First-principles data

crystal  symmetry  case  theory  remark  result
Au3Ag7Zn  P3  neutral Au interstitial, 33-atom cell  hybrid DFT (HSE06)  doubtful  density of states within about 0.4 eV of the Fermi level 0.211 states/eV per atom
Na2TcI6  R-3  -  r2SCAN+rVV10  -  calculated band gap 0.00 eV
monoclinic Ta2Nb4C3  Cm  neutral V_Nb center (site 3 of 4), 27-atom supercell  PBEsol+DMFT  -  largest lasting moment of a d shell in the paramagnet 0.076 μB; largest instantaneous moment of a d shell 1.684 μB
monoclinic ZrSe3  P2_1/m  Li_Se center (site 2 of 3), 1/24 substitution  vdW-DF-C09  doubtful: it includes the strain energy of another functional's geometry  substitution energy -1.47 eV
hexagonal Y3RhAl3Sn2  P-62m  (10-10) face, 6.2 Å thick film  vdW-DF3-opt2  -  work function 3.84 eV
rhombohedral Pb8SSe3Te4  R-3m  neutral V_Pb center (next to 3 Se and 3 Te), vs. pure elements, 32 atoms/cell  DFT-LDA  -  formation energy 1.87 eV
orthorhombic YScAg4  Cmmm  (100) face, 5.1 Å thick film  rev-vdW-DF2  -  work function 3.74 eV
MoN  P63/mmc  Rh substituting for Mo (site 1 of 2), 1 in 16  OFR2  doubtful: it includes the strain energy of another functional's geometry  substitution energy 2.04 eV